{"compound": "MnGe5Te6Se", "space_group": "No. 160", "system": "double counting: fixed, bands: r2scan, kelvin: 600", "method": "r²SCAN+DMFT at 600 K with a fixed double counting", "sensitivity of the electrical resistivity to a factor-of-ten decrease in the assumed scattering rate [%]": 48}